Calculated properties

DFT (PBE) run on rhombohedral calcium tungsten oxide (Ca₃W₂O₉) (space group R3̄c, no. 167) finished: orientationally averaged effective hole mass (harmonic average) = 5.138 m0